Simulation summary

compound  method  remark  result
pseudomorphic Mo on monolayer WS2  rev-vdW-DF2  the same calculation in r2SCAN+rVV10 missed its lab check on wetting  layer 1 addition energy per atom, relative to the equilibrium bulk metal (negative: wets) 2.76 eV; ΔE_f (ML 2) per atom vs. unstrained bulk metal -0.27 eV; ΔE_f (ML 3) per atom vs. unstrained bulk metal 0.77 eV; Δγ for the first monolayer, bulk-metal reference 5.07 J m-2; binding energy per atom of the first monolayer relative to free atoms (positive = bound) 4.00 eV
pseudomorphic V on TiN(111), with a full layer of O in the places of the next N  rev-vdW-DF2  the same calculation in r2SCAN+rVV10 missed its lab check on wetting; an idealized termination  layer 1 addition energy per atom, relative to the equilibrium bulk metal (negative: wets) 1.55 eV; Δγ for the first monolayer, bulk-metal reference 3.22 J m-2
pseudomorphic Ir/Ta(100)  RPBE  the same calculation in r2SCAN+rVV10 missed its lab check on wetting  layer 1 addition energy per atom, relative to the equilibrium bulk metal (negative: wets) -1.36 eV; ΔE_f (ML 2) per atom vs. unstrained bulk metal 0.93 eV; ΔE_f (ML 3) per atom vs. unstrained bulk metal 0.36 eV; Δγ for the first monolayer, bulk-metal reference -1.95 J m-2; binding energy per atom of the first monolayer relative to free atoms (positive = bound) 7.89 eV; E_buried − E_overlayer per film atom, for the first monolayer under the top substrate layer 0.58 eV
pseudomorphic Co on Rh(100)  RPBE  the same calculation in r2SCAN+rVV10 missed its lab check on wetting  layer 1 addition energy per atom, relative to the equilibrium bulk metal (negative: wets) 0.13 eV; ΔE_f (ML 2) per atom vs. unstrained bulk metal 0.04 eV; ΔE_f (ML 3) per atom vs. unstrained bulk metal 0.06 eV; Δγ for the first monolayer, bulk-metal reference 0.28 J m-2; binding energy per atom of the first monolayer relative to free atoms (positive = bound) 4.22 eV; E_buried − E_overlayer per film atom, for the first monolayer under the top substrate layer -0.09 eV
pseudomorphic Ir/Au(100)  rev-vdW-DF2  the same calculation in r2SCAN+rVV10 missed its lab check on wetting  layer 1 addition energy per atom, relative to the equilibrium bulk metal (negative: wets) 2.00 eV; ΔE_f (ML 2) per atom vs. unstrained bulk metal -0.37 eV; ΔE_f (ML 3) per atom vs. unstrained bulk metal 0.28 eV; Δγ for the first monolayer, bulk-metal reference 3.76 J m-2; binding energy per atom of the first monolayer relative to free atoms (positive = bound) 5.71 eV; E_buried − E_overlayer per film atom, for the first monolayer under the top substrate layer -0.78 eV
pseudomorphic Mo on Ta(110)  GGA-PBEsol  the same calculation in r2SCAN+rVV10 missed its lab check on wetting  layer 1 addition energy per atom, relative to the equilibrium bulk metal (negative: wets) 0.11 eV; ΔE_f (ML 2) per atom vs. unstrained bulk metal 0.07 eV; ΔE_f (ML 3) per atom vs. unstrained bulk metal 0.08 eV; Δγ for the first monolayer, bulk-metal reference 0.23 J m-2; binding energy per atom of the first monolayer relative to free atoms (positive = bound) 7.01 eV; E_buried − E_overlayer per film atom, for the first monolayer under the top substrate layer -0.21 eV
coherently strained Au film on bare MgO(100)  GGA-PBEsol  the same calculation in r2SCAN+rVV10 missed its lab check on wetting  layer 1 addition energy per atom, relative to the equilibrium bulk metal (negative: wets) 1.12 eV; ΔE_f (ML 2) per atom vs. unstrained bulk metal -0.06 eV; ΔE_f (ML 3) per atom vs. unstrained bulk metal -0.03 eV; Δγ for the first monolayer, bulk-metal reference 2.04 J m-2; binding energy per atom of the first monolayer relative to free atoms (positive = bound) 2.61 eV
pseudomorphic Mo/Au(110)  r²SCAN+rVV10  this method missed its lab check on wetting  layer 1 addition energy per atom, relative to the equilibrium bulk metal (negative: wets) 2.17 eV; ΔE_f (ML 2) per atom vs. unstrained bulk metal 0.02 eV; ΔE_f (ML 3) per atom vs. unstrained bulk metal -0.10 eV; Δγ for the first monolayer, bulk-metal reference 2.92 J m-2; binding energy per atom of the first monolayer relative to free atoms (positive = bound) 3.82 eV; E_buried − E_overlayer per film atom, for the first monolayer under the top substrate layer -0.86 eV
pseudomorphic Os on Ag(110)  rev-vdW-DF2  the same calculation in r2SCAN+rVV10 missed its lab check on wetting  layer 1 addition energy per atom, relative to the equilibrium bulk metal (negative: wets) 3.63 eV; ΔE_f (ML 2) per atom vs. unstrained bulk metal -0.57 eV; Δγ for the first monolayer, bulk-metal reference 4.87 J m-2; binding energy per atom of the first monolayer relative to free atoms (positive = bound) 5.08 eV; E_buried − E_overlayer per film atom, for the first monolayer under the top substrate layer -0.83 eV
pseudomorphic V overlayer on fcc Co(111)  GGA-PBEsol  the same calculation in r2SCAN+rVV10 missed its lab check on wetting  layer 1 addition energy per atom, relative to the equilibrium bulk metal (negative: wets) 0.37 eV; ΔE_f (ML 2) per atom vs. unstrained bulk metal 0.18 eV; ΔE_f (ML 3) per atom vs. unstrained bulk metal 0.29 eV; Δγ for the first monolayer, bulk-metal reference 1.12 J m-2
pseudomorphic Pd on Cu(111)  r²SCAN+rVV10  this method missed its lab check on wetting; this method wrongly makes the bulk metal magnetic  layer 1 addition energy per atom, relative to the equilibrium bulk metal (negative: wets) 0.00 eV; ΔE_f (ML 2) per atom vs. unstrained bulk metal 0.42 eV; ΔE_f (ML 3) per atom vs. unstrained bulk metal 0.30 eV; Δγ for the first monolayer, bulk-metal reference 0.00 J m-2
coherently strained Nb film on bare TaC(100)  RPBE  the same calculation in r2SCAN+rVV10 missed its lab check on wetting  layer 1 addition energy per atom, relative to the equilibrium bulk metal (negative: wets) 0.53 eV; Δγ for the first monolayer, bulk-metal reference 0.85 J m-2; binding energy per atom of the first monolayer relative to free atoms (positive = bound) 5.86 eV
pseudomorphic Fe/Re(0001)  rev-vdW-DF2  the same calculation in r2SCAN+rVV10 missed its lab check on wetting  layer 1 addition energy per atom, relative to the equilibrium bulk metal (negative: wets) 0.26 eV; ΔE_f (ML 2) per atom vs. unstrained bulk metal 0.02 eV; ΔE_f (ML 3) per atom vs. unstrained bulk metal 0.29 eV; Δγ for the first monolayer, bulk-metal reference 0.63 J m-2; binding energy per atom of the first monolayer relative to free atoms (positive = bound) 4.77 eV; E_buried − E_overlayer per film atom, for the first monolayer under the top substrate layer 0.17 eV
pseudomorphic Mg on monolayer WSe2  r²SCAN+rVV10  this method missed its lab check on wetting  layer 1 addition energy per atom, relative to the equilibrium bulk metal (negative: wets) 0.48 eV; ΔE_f (ML 2) per atom vs. unstrained bulk metal 0.08 eV; ΔE_f (ML 3) per atom vs. unstrained bulk metal 0.04 eV; Δγ for the first monolayer, bulk-metal reference 0.81 J m-2; binding energy per atom of the first monolayer relative to free atoms (positive = bound) 1.34 eV
pseudomorphic W/Au(110)  GGA-PBEsol  the same calculation in r2SCAN+rVV10 missed its lab check on wetting  layer 1 addition energy per atom, relative to the equilibrium bulk metal (negative: wets) 2.75 eV; ΔE_f (ML 2) per atom vs. unstrained bulk metal 0.03 eV; ΔE_f (ML 3) per atom vs. unstrained bulk metal -0.03 eV; Δγ for the first monolayer, bulk-metal reference 3.73 J m-2; binding energy per atom of the first monolayer relative to free atoms (positive = bound) 6.40 eV; E_buried − E_overlayer per film atom, for the first monolayer under the top substrate layer -1.21 eV
pseudomorphic Pt/Au(111)  RPBE  the same calculation in r2SCAN+rVV10 missed its lab check on wetting  layer 1 addition energy per atom, relative to the equilibrium bulk metal (negative: wets) 0.47 eV; ΔE_f (ML 2) per atom vs. unstrained bulk metal 0.23 eV; ΔE_f (ML 3) per atom vs. unstrained bulk metal 0.02 eV; Δγ for the first monolayer, bulk-metal reference 0.98 J m-2; binding energy per atom of the first monolayer relative to free atoms (positive = bound) 4.36 eV; E_buried − E_overlayer per film atom, for the first monolayer under the top substrate layer -0.30 eV
pseudomorphic Mg on Zr(0001)  r²SCAN+rVV10  this method missed its lab check on wetting; the slab's magnetism may be an artefact  layer 1 addition energy per atom, relative to the equilibrium bulk metal (negative: wets) -0.43 eV; ΔE_f (ML 2) per atom vs. unstrained bulk metal -0.09 eV; ΔE_f (ML 3) per atom vs. unstrained bulk metal -0.05 eV; Δγ for the first monolayer, bulk-metal reference -0.76 J m-2; binding energy per atom of the first monolayer relative to free atoms (positive = bound) 2.24 eV; E_buried − E_overlayer per film atom, for the first monolayer under the top substrate layer 0.75 eV
pseudomorphic Mo/Rh(100)  r²SCAN+rVV10  this method missed its lab check on wetting  layer 1 addition energy per atom, relative to the equilibrium bulk metal (negative: wets) 0.25 eV; ΔE_f (ML 2) per atom vs. unstrained bulk metal 0.04 eV; ΔE_f (ML 3) per atom vs. unstrained bulk metal 0.45 eV; Δγ for the first monolayer, bulk-metal reference 0.57 J m-2; binding energy per atom of the first monolayer relative to free atoms (positive = bound) 5.73 eV; E_buried − E_overlayer per film atom, for the first monolayer under the top substrate layer -0.94 eV
pseudomorphic Nb/Rh(100)  RPBE  the same calculation in r2SCAN+rVV10 missed its lab check on wetting  layer 1 addition energy per atom, relative to the equilibrium bulk metal (negative: wets) -0.12 eV; ΔE_f (ML 2) per atom vs. unstrained bulk metal -0.13 eV; ΔE_f (ML 3) per atom vs. unstrained bulk metal 0.21 eV; Δγ for the first monolayer, bulk-metal reference -0.27 J m-2; binding energy per atom of the first monolayer relative to free atoms (positive = bound) 6.51 eV; E_buried − E_overlayer per film atom, for the first monolayer under the top substrate layer -0.95 eV
pseudomorphic Ag/Ta(110)  RPBE  the same calculation in r2SCAN+rVV10 missed its lab check on wetting  layer 1 addition energy per atom, relative to the equilibrium bulk metal (negative: wets) -0.46 eV; ΔE_f (ML 2) per atom vs. unstrained bulk metal -0.11 eV; ΔE_f (ML 3) per atom vs. unstrained bulk metal 0.05 eV; Δγ for the first monolayer, bulk-metal reference -0.93 J m-2; binding energy per atom of the first monolayer relative to free atoms (positive = bound) 2.47 eV; E_buried − E_overlayer per film atom, for the first monolayer under the top substrate layer 1.40 eV
pseudomorphic Co/Ti(0001)  RPBE  the same calculation in r2SCAN+rVV10 missed its lab check on wetting; the slab's magnetism may be an artefact  layer 1 addition energy per atom, relative to the equilibrium bulk metal (negative: wets) 0.01 eV; ΔE_f (ML 2) per atom vs. unstrained bulk metal 0.66 eV; ΔE_f (ML 3) per atom vs. unstrained bulk metal 0.40 eV; Δγ for the first monolayer, bulk-metal reference 0.01 J m-2; binding energy per atom of the first monolayer relative to free atoms (positive = bound) 4.35 eV; E_buried − E_overlayer per film atom, for the first monolayer under the top substrate layer -0.10 eV
pseudomorphic W overlayer on single-layer WS2  rev-vdW-DF2  the same calculation in r2SCAN+rVV10 missed its lab check on wetting  layer 1 addition energy per atom, relative to the equilibrium bulk metal (negative: wets) 3.48 eV; ΔE_f (ML 2) per atom vs. unstrained bulk metal -0.40 eV; ΔE_f (ML 3) per atom vs. unstrained bulk metal 1.05 eV; Δγ for the first monolayer, bulk-metal reference 6.40 J m-2; binding energy per atom of the first monolayer relative to free atoms (positive = bound) 5.25 eV
pseudomorphic Ta/Al(100)  RPBE  the same calculation in r2SCAN+rVV10 missed its lab check on wetting  layer 1 addition energy per atom, relative to the equilibrium bulk metal (negative: wets) 0.73 eV; ΔE_f (ML 2) per atom vs. unstrained bulk metal 0.02 eV; ΔE_f (ML 3) per atom vs. unstrained bulk metal 0.12 eV; Δγ for the first monolayer, bulk-metal reference 1.41 J m-2; binding energy per atom of the first monolayer relative to free atoms (positive = bound) 6.75 eV; E_buried − E_overlayer per film atom, for the first monolayer under the top substrate layer -0.92 eV
pseudomorphically strained Al thin film on an adsorbate-free cubic TaN(100) substrate  RPBE  the same calculation in r2SCAN+rVV10 missed its lab check on wetting; depends on the slab's thickness, as the crystal is unstable; a layer relaxed to another structure in this method; a soft, vacancy-free slab, unlike the real crystal; the slab's layers can slide, which moves energies by 0.2 eV  layer 1 addition energy per atom, relative to the equilibrium bulk metal (negative: wets) 0.24 eV; Δγ for the first monolayer, bulk-metal reference 0.40 J m-2; binding energy per atom of the first monolayer relative to free atoms (positive = bound) 2.92 eV
pseudomorphic Al on Rh(110)  rev-vdW-DF2  the same calculation in r2SCAN+rVV10 missed its lab check on wetting  layer 1 addition energy per atom, relative to the equilibrium bulk metal (negative: wets) -2.09 eV; ΔE_f (ML 2) per atom vs. unstrained bulk metal -0.16 eV; ΔE_f (ML 3) per atom vs. unstrained bulk metal -0.19 eV; Δγ for the first monolayer, bulk-metal reference -3.26 J m-2; binding energy per atom of the first monolayer relative to free atoms (positive = bound) 5.44 eV; E_buried − E_overlayer per film atom, for the first monolayer under the top substrate layer 0.21 eV
pseudomorphic Ni/Pt(100)  r²SCAN+rVV10  this method missed its lab check on wetting  layer 1 addition energy per atom, relative to the equilibrium bulk metal (negative: wets) -0.02 eV; Δγ for the first monolayer, bulk-metal reference -0.04 J m-2; binding energy per atom of the first monolayer relative to free atoms (positive = bound) 4.87 eV; E_buried − E_overlayer per film atom, for the first monolayer under the top substrate layer -0.44 eV
pseudomorphic Ti on Nb(110)  r²SCAN+rVV10  this method missed its lab check on wetting  layer 1 addition energy per atom, relative to the equilibrium bulk metal (negative: wets) -0.16 eV; ΔE_f (ML 2) per atom vs. unstrained bulk metal 0.03 eV; ΔE_f (ML 3) per atom vs. unstrained bulk metal 0.08 eV; Δγ for the first monolayer, bulk-metal reference -0.34 J m-2; binding energy per atom of the first monolayer relative to free atoms (positive = bound) 5.04 eV; E_buried − E_overlayer per film atom, for the first monolayer under the top substrate layer 0.25 eV
pseudomorphic Ti on Ir(110)  rev-vdW-DF2  the same calculation in r2SCAN+rVV10 missed its lab check on wetting  layer 1 addition energy per atom, relative to the equilibrium bulk metal (negative: wets) -1.88 eV; ΔE_f (ML 2) per atom vs. unstrained bulk metal 0.29 eV; ΔE_f (ML 3) per atom vs. unstrained bulk metal -0.09 eV; Δγ for the first monolayer, bulk-metal reference -2.86 J m-2; binding energy per atom of the first monolayer relative to free atoms (positive = bound) 7.27 eV; E_buried − E_overlayer per film atom, for the first monolayer under the top substrate layer -0.31 eV
pseudomorphic Zn overlayer on single-layer WSe2  rev-vdW-DF2  the same calculation in r2SCAN+rVV10 missed its lab check on wetting  layer 1 addition energy per atom, relative to the equilibrium bulk metal (negative: wets) 0.70 eV; ΔE_f (ML 2) per atom vs. unstrained bulk metal 0.38 eV; ΔE_f (ML 3) per atom vs. unstrained bulk metal 0.23 eV; Δγ for the first monolayer, bulk-metal reference 1.18 J m-2; binding energy per atom of the first monolayer relative to free atoms (positive = bound) 0.41 eV
pseudomorphic Os on Cu(111)  r²SCAN+rVV10  this method missed its lab check on wetting  layer 1 addition energy per atom, relative to the equilibrium bulk metal (negative: wets) 1.16 eV; ΔE_f (ML 2) per atom vs. unstrained bulk metal 0.70 eV; ΔE_f (ML 3) per atom vs. unstrained bulk metal 0.78 eV; Δγ for the first monolayer, bulk-metal reference 3.37 J m-2; binding energy per atom of the first monolayer relative to free atoms (positive = bound) 7.41 eV; E_buried − E_overlayer per film atom, for the first monolayer under the top substrate layer 0.04 eV
pseudomorphic Mo on the bare Ti-face of TiN(111)  GGA-PBEsol  the same calculation in r2SCAN+rVV10 missed its lab check on wetting; the slab's magnetism may be an artefact  layer 1 addition energy per atom, relative to the equilibrium bulk metal (negative: wets) 0.73 eV; ΔE_f (ML 2) per atom vs. unstrained bulk metal -0.06 eV; ΔE_f (ML 3) per atom vs. unstrained bulk metal 0.49 eV; Δγ for the first monolayer, bulk-metal reference 1.52 J m-2; binding energy per atom of the first monolayer relative to free atoms (positive = bound) 6.39 eV
pseudomorphic Ni/Mo(100)  r²SCAN+rVV10  this method missed its lab check on wetting; the slab's magnetism may be an artefact  layer 1 addition energy per atom, relative to the equilibrium bulk metal (negative: wets) -0.32 eV; ΔE_f (ML 2) per atom vs. unstrained bulk metal 0.05 eV; ΔE_f (ML 3) per atom vs. unstrained bulk metal 0.32 eV; Δγ for the first monolayer, bulk-metal reference -0.52 J m-2; binding energy per atom of the first monolayer relative to free atoms (positive = bound) 5.17 eV; E_buried − E_overlayer per film atom, for the first monolayer under the top substrate layer 0.69 eV